With r2SCAN, we obtain for AgZn2F5 [C2/m] a formation enthalpy of -2.18 eV atom⁻¹.
With r2SCAN, we obtain for ZrNiIr [P63/mmc] a formation enthalpy of -0.71 eV atom⁻¹.
With r²SCAN+rVV10, we obtain for Li2Ga2GeS6 [Fdd2, no. 43] a formation enthalpy of -0.94 eV atom⁻¹.
With PBEsol, we obtain for Pd3Zn5 [P4/mmm, no. 123] a formation enthalpy of -0.43 eV atom⁻¹.